Calculated properties

crystal & symmetry & case & theory & density of states within about 0.4 eV of the Fermi level [states/eV per atom] \\
\hline
HfNTa & P4/nmm, tetragonal & Bi incorporated on the Ta sublattice (Bi_Ta), substituted fraction x = 1/8 & HSE06 & 0.401 \\
C2Ge3Si7 & P3m1, trigonal & - & OFR2 & 0.091 \\
Ni4Sb4Sr3 & I-42m, tetragonal & neutral Sb on the Ni site (Sb_Ni), 33 atoms/cell & HISS & 0.387 \\
B4Ir4RhY2 & Fmmm, orthorhombic & neutral Rh on the Ir site (Rh_Ir) (site 1 of 2), 33 atoms/cell & r²SCAN & 0.260 \\